DFT results

With r2SCAN meta-GGA, we obtain for a (101̄0)-oriented Sn₃Y₅ surface (P6₃/mcm) (terminated by Sn over Y) an isotropic part of the surface stress tensor (positive for tension) of 1.0 N/m.

With r2SCAN meta-GGA, we obtain for a (101)-oriented CoCrSi surface (Pnma) (terminated by CrSi over Cr) an isotropic part of the surface stress tensor (positive for tension) of -1.0 N/m.

Calculations on a (112)-oriented AlGa₂Nb surface (I4̄m2) (terminated by AlGa2Nb over AlGa2Nb) with r2SCAN meta-GGA yield an isotropic part of the surface stress tensor (positive for tension) of 2.8 N/m.

With r2SCAN meta-GGA, we obtain for a (101)-oriented Fe₂Ge₂Yb surface (I4/mmm) (terminated by a half layer of Yb over Fe) an isotropic part of the surface stress tensor (positive for tension) of 0.0 N/m.

With r2SCAN meta-GGA, we obtain for a (110)-oriented Al₃Co₅ surface (Cmmm) (terminated by a half layer of CoAl over CoAl and 2 Co) an isotropic part of the surface stress tensor (positive for tension) of 2.1 N/m.

Calculations on the (001) surface of SrNi2P4 (Fddd) (ending in half a plane of Sr over 2 P) with r2SCAN meta-GGA yield an isotropic part of the surface stress tensor (positive for tension) of -1.3 N/m.

With r2SCAN meta-GGA, we obtain for a (100)-oriented rock-salt ErP surface (terminated by ErP over ErP) an isotropic part of the surface stress tensor (positive for tension) of 1.5 N/m.

Calculations on the (10-11) surface of Cu3Sn (P63/mmc) (ending in 2 Cu over CuSn) with r2SCAN meta-GGA yield an isotropic part of the surface stress tensor (positive for tension) of 1.4 N/m.

Calculations on the (110) surface of KCr4O8 (I4/m) (ending in half a plane of K over O) with r2SCAN meta-GGA yield an isotropic part of the surface stress tensor (positive for tension) of 2.1 N/m.

With r2SCAN meta-GGA, we obtain for a (100)-oriented CTiV₂ surface (Cmcm) (terminated by CTiV2 over CTiV2) an isotropic part of the surface stress tensor (positive for tension) of 3.9 N/m.

Calculations on the (111) surface of HoNiB4 (I4/mmm) (ending in 3 B over 4 B) with r2SCAN meta-GGA yield an isotropic part of the surface stress tensor (positive for tension) of 1.4 N/m.

Calculations on a (110)-oriented Cd₂OS surface (I4̄2d) (terminated by Cd over OS) with r2SCAN meta-GGA yield an isotropic part of the surface stress tensor (positive for tension) of -0.2 N/m.

Calculations on the (11-20) surface of CdIn4Sb4S (R3m) (ending in CdIn4Sb4S over CdIn4Sb4S) with r2SCAN+rVV10 yield an isotropic part of the surface stress tensor (positive for tension) of 0.4 N/m.

Calculations on a (110)-oriented S₄V₃ surface (C2/m) (terminated by S over V, S, V, S and V) with r2SCAN meta-GGA yield an isotropic part of the surface stress tensor (positive for tension) of 0.3 N/m.

With r2SCAN+U, we obtain for a (111)-oriented AlO₄W surface (Cmmm) (terminated by 2 O over AlW) an isotropic part of the surface stress tensor (positive for tension) of 2.1 N/m.

Calculations on the (0001) surface of InGaVF6 (P312) (ending in half a plane of In over 3 F) with r2SCAN+U yield an isotropic part of the surface stress tensor (positive for tension) of 0.2 N/m.

Calculations on a (100)-oriented Pr₂Tl surface (Pmmn) (terminated by Pr₂Tl over Pr₂Tl) with r2SCAN meta-GGA yield an isotropic part of the surface stress tensor (positive for tension) of 1.0 N/m.

Calculations on the (011) surface of CaAg2 (Imma) (ending in Ag over CaAg) with r2SCAN meta-GGA yield an isotropic part of the surface stress tensor (positive for tension) of 0.5 N/m.

Calculations on a (0001)-oriented Al₂Si₂Y surface (P3̄m1) (terminated by Al over Si) with r2SCAN meta-GGA yield an isotropic part of the surface stress tensor (positive for tension) of 1.6 N/m.

Calculations on a (0001)-oriented AgInSe₂ surface (R3̄m) (terminated by a half layer of Ag over Se) with r2SCAN meta-GGA yield an isotropic part of the surface stress tensor (positive for tension) of -0.5 N/m.

Calculations on a (010)-oriented Hf₂Ni₃Si₄ surface (Cmce) (terminated by Ni over Si) with r2SCAN meta-GGA yield an isotropic part of the surface stress tensor (positive for tension) of 1.6 N/m.

Calculations on a (110)-oriented filled beta-Mn-type Mo₃NPd₂ surface (terminated by 2 Mo over 2 Pd) with r2SCAN meta-GGA yield an isotropic part of the surface stress tensor (positive for tension) of 1.7 N/m.

With r2SCAN+rVV10, we obtain for a (011̄)-oriented CuSeO₄·5H₂O surface (P1̄) (terminated by O (out of O₂H) over H, OH, OH (out of O₂H) and OH) an isotropic part of the surface stress tensor (positive for tension) of 0.3 N/m.

Calculations on a (100)-oriented cubic Cs₃Sb surface (Fm3̄m) (terminated by a half layer of Cs over CsSb) with r2SCAN+rVV10 (remark: The ionisation energy lies outside the usual range, so it may be wrong) yield an isotropic part of the surface stress tensor (positive for tension) of 0.3 N/m.

Calculations on a (101̄0)-oriented D019 Fe₃Ga surface (P6₃/mmc) (terminated by FeGa over 2 Fe) with r2SCAN meta-GGA yield an isotropic part of the surface stress tensor (positive for tension) of 1.4 N/m.

With r2SCAN meta-GGA, we obtain for a (101̄)-oriented Nb₂Se₃ surface (P2₁/m) (terminated by Se over Se and Se) an isotropic part of the surface stress tensor (positive for tension) of 0.7 N/m.

With r2SCAN+U, we obtain for a (011)-oriented B₂Co₃O₆ kotoite surface (terminated by O over CoO) an isotropic part of the surface stress tensor (positive for tension) of 0.2 N/m.

Calculations on a (010)-oriented CoSi₃Y₃ surface (C2/m) (terminated by CoSi3Y3 over CoSi3Y3) with r2SCAN meta-GGA yield an isotropic part of the surface stress tensor (positive for tension) of 1.4 N/m.

With r2SCAN meta-GGA, we obtain for a (001)-oriented Ga₂Ti surface (I4₁/amd) (terminated by Ga over Ti) an isotropic part of the surface stress tensor (positive for tension) of 2.6 N/m.

Calculations on a (011)-oriented BiPS₄ surface (Ibca) (terminated by 2 S over BiS₃) with r2SCAN+rVV10 yield an isotropic part of the surface stress tensor (positive for tension) of 0.2 N/m.

Calculations on a (110)-oriented BaFS surface (C2/m) (terminated by Ba over F) with r2SCAN meta-GGA yield an isotropic part of the surface stress tensor (positive for tension) of 0.2 N/m.

With r2SCAN meta-GGA, we obtain for a (001)-oriented Co₂GdSi₂ surface (I4/mmm) (terminated by a half layer of Gd over Si) an isotropic part of the surface stress tensor (positive for tension) of 1.0 N/m.